compound & symmetry & system & functional & remark & result \\
\hline
Li/Ga co-doped rocksalt ZnO with 16.7% Li and 16.7% Ga on the cation sites & - & stress-free, one quasi-random Zn32Li8Ga8O48 cell & DFT (PBEsol) & the same calculation in r2SCAN+rVV10 missed its lab check & total energy relative to the wurtzite structure 100.1 meV per formula unit \\
tungsten at a Σ7 (321)[-111] symmetrical tilt grain boundary in face-centered cubic rhodium & - & substituting for Rh, 1.23 solute atoms per nm² & r2SCAN meta-GGA & the solute's site lies off the boundary plane & d$_{min}$(W-Rh) 2.59 angstrom; Bader charge q$_B$ of the W impurity 1.18 e; GB expansion along the plane normal, referenced to the clean GB 0.01 angstrom \\
diamond-cubic Ge & Fd-3m & Ir on Ge's site, charge -1, no free-carrier scattering, 1e20 defects/cm³ & PBEsol (partly with r2SCAN force constants) + T-matrix and Boltzmann transport & the same calculation in r2SCAN missed its lab check on dopants that give free carriers; rough, as its electronic state depends on the k-points; the host's gap nearly or wholly closes in this functional; the force constants are rough; sensitive to a small gap between the defect's levels & lattice thermal conductivity κ$_L$ at 300 K in the mass-only approximation for defect scattering 34.4 W/(m·K); lattice thermal conductivity κ$_L$ at 300 K including only the force-constant perturbation of the defect 18.7 W/(m·K) \\
YAl$_3$N$_4$ & Cm & $\mathrm{Re_{Al}}$ defect, an ordered alloy, on the 2a site with 4 N neighbours at a mean 1.96 Å & HSE06 hybrid DFT & - & highest stable charge state 4 e \\
iPrOH adsorbed on bare wurtzite ZnO(10-10) & - & coverage 0.75 per nm², intact & r2SCAN+rVV10 & - & slab deformation energy 0.25 eV; adsorbate strain energy (distortion/interaction analysis) 0.13 eV; interaction energy of the deformed adsorbate and surface -2.02 eV; dispersion component of the adsorption energy from the nonlocal correlation functional -0.30 eV \\
Nb(110) + 4.3 H/nm² (adsorbed on the bare surface) & - & reaction H(g) → H(surface), 0.92 nm² cell & r2SCAN+rVV10 & this method missed its lab check & mean reaction energy between zero coverage and this coverage -3.43 eV \\
amorphous SiO$_2$ surface with OH at an areal density of 4.1 nm⁻² & - & C atom (in a molecule with no bond to the surface; bonded to O and 2 C; one of 2 alike) of intact adsorbed hexafluoroacetylacetone (enol), coverage 0.69 per nm² & PBEsol ΔSCF on r2SCAN+rVV10 geometries & not checked against measurements; one small patch, and a learned potential made the glass; the surface is metastable, as it has a lower form & core-level C 1s binding-energy shift (relative to C bonded to O and 2 C in gaseous Hhfac, a mean over 2 such atoms) -0.68 eV \\
Ru & P6$_3$/mmc & interstitial H paired with W substituting for Ru, 96-site supercell, 2.00 Å apart, sharing 4 host neighbours, H beside 5 Ru & r2SCAN meta-GGA & not checked against measurements & binding energy E$_b$ (positive values indicate an attractive interaction) -0.016 eV \\